Computed values

formula  case  functional  remark  result
diamond (carbon)  (Be_C + O_C) complex, net spin 1 μB at charge +1 and 0 μB at charge 0  HISS  -  ΔQ (+1/0) 0.51 amu^½ Å; largest atomic displacement between the +1 and 0 charge states 0.11 angstrom
alpha-gallium mononitride  (Sc_Ga + N_i) complex, net spin 1 μB at charge 0 and 0 μB at charge -1  DD-r²SCAN  -  ΔQ (0/-1) 3.46 amu^½ Å; largest atomic displacement between the 0 and -1 charge states 0.55 angstrom
wurtzite aluminium nitride  Be_Al, net spin 1 μB at charge 0 and 0 μB at charge -1  DFT (r2SCAN)  -  ΔQ (0/-1) 1.93 amu^½ Å; largest atomic displacement between the 0 and -1 charge states 0.42 angstrom
monoclinic gallia  (Ca_Ga + v_Ga) complex, on the Ga site with 4 O neighbours at a mean 1.84 Å and the Ga site with 6 O neighbours at a mean 2.00 Å, net spin 1 μB at charge +1 and 2 μB at charge 0  HISS  the same atoms are lower as another defect; the spin is unsure; may be a broken-symmetry spin state  ΔQ (+1/0) 2.73 amu^½ Å; largest atomic displacement between the +1 and 0 charge states 0.21 angstrom